{"compound": "thortveitite-type Mn2P2O7", "method": "r2SCAN+U", "ΔG_OH* [eV]": 1.23, "overpotential for the oxygen evolution reaction (OER) [V]": 0.93, "Gibbs free energy change for converting adsorbed OH to adsorbed O [eV]": 2.16, "absolute difference between 1.6 eV and the free energy change of the OH-to-O step [eV]": 0.56}